diffusion of Mo atoms in bulk Mo by PBEsol (remark: the same calculation in r2SCAN missed its lab check) -> overall diffusion activation energy (migration plus any defect formation) 4.23 eV
diffusion of O along the fcc Rh Σ5 (310)[001] symmetric tilt GB by PBEsol (remark: the same calculation in r2SCAN missed its lab check) -> activation energy Q for diffusion parallel to [001], incl. any defect formation 0.72 eV, activation energy Q for diffusion parallel to [1-30], incl. any defect formation 0.71 eV, activation energy in the easiest direction minus the bulk value -0.77 eV, effective boundary activation energy with segregation, Qgb + E_seg, minus the bulk activation energy (lowest-Q direction) -2.30 eV